Computed values

EV93 run on GdI3, sheet finished: electron affinity = 4.34 eV
LDA run on BiSbTe3, sheet, +4% uniaxial strain along a shortest lattice vector finished: electron affinity = 4.85 eV